PO adsorbed on Al-terminated γ-TiAl(110); optB88-vdW//rev-vdW-DF2 (remark: the same calculation in rev-vdW-DF2 missed its lab check); ΔE_f (vs. H2O(g), PH3(g), H2(g)): -1.73 eV